Computed values

Within HSE06, an Al_N center in w-aluminium nitride (charge -1, spin 1/2, about Cs symmetry, nucleus: N with 4 Al at 1.85 to 1.93 Å, 3.33 Å from the atom with the most spin, mean of 2 alike) is found to have a ¹⁴N principal hyperfine coupling constant (smallest in magnitude) of 2.56 MHz, a ¹⁴N A-tensor eigenvalue of intermediate magnitude of 2.72 MHz, an A(¹⁴N) principal value (largest in magnitude) of 5.20 MHz and a core-polarization contribution to the ¹⁴N isotropic hyperfine coupling constant of -0.61 MHz.
A P_Si center in β-trisilicon tetranitride (charge -2, spin 1/2, about C1 symmetry, nucleus: N with 2 Si at 1.64 Å, 2.45 Å from the atom with the most spin) was studied in HSE06 (remark: this charge is never the stable one), where its ¹⁴N principal hyperfine coupling constant (smallest in magnitude) equals 33.1 MHz, its ¹⁴N A-tensor eigenvalue of intermediate magnitude equals 33.2 MHz, its A(¹⁴N) principal value (largest in magnitude) equals 46.5 MHz and its core-polarization contribution to the ¹⁴N isotropic hyperfine coupling constant equals -3.73 MHz.
F on C's site next to N on C's site in 4H-SiC (P63mc) (4H polytype, charge +1, spin 1/2, on the hexagonal site of C and the quasi-cubic site of C, about C1 symmetry, nucleus: N with 4 Si at 1.83 to 1.94 Å, part of the defect, 3.95 Å from the atom with the most spin) was studied in HSE06 (remark: this charge is never the stable one), where its ¹⁴N principal hyperfine coupling constant (smallest in magnitude) equals -0.07 MHz, its ¹⁴N A-tensor eigenvalue of intermediate magnitude equals 0.10 MHz, its A(¹⁴N) principal value (largest in magnitude) equals 0.29 MHz and its core-polarization contribution to the ¹⁴N isotropic hyperfine coupling constant equals -0.09 MHz.
A V_Ga center in hexagonal gallium mononitride (charge 0, spin 3/2, about C3v symmetry, nucleus: N with 4 Ga at 1.94 to 1.96 Å, 3.03 Å from the atom with the most spin, mean of 9 alike) was studied in HSE06, where its ¹⁴N principal hyperfine coupling constant (smallest in magnitude) equals 0.22 MHz, its ¹⁴N A-tensor eigenvalue of intermediate magnitude equals 0.23 MHz, its A(¹⁴N) principal value (largest in magnitude) equals 2.06 MHz and its core-polarization contribution to the ¹⁴N isotropic hyperfine coupling constant equals -0.58 MHz.
The H_i-V_Si complex in disilicon dinitride oxide (No. 36) (charge -2, spin 1/2, about C1 symmetry, nucleus: N with 2 Si at 1.69 to 1.70 Å, with the most spin) was studied in HSE06, where its ¹⁴N principal hyperfine coupling constant (smallest in magnitude) equals 2.67 MHz, its ¹⁴N A-tensor eigenvalue of intermediate magnitude equals 3.69 MHz, its A(¹⁴N) principal value (largest in magnitude) equals 114 MHz and its core-polarization contribution to the ¹⁴N isotropic hyperfine coupling constant equals -36.3 MHz.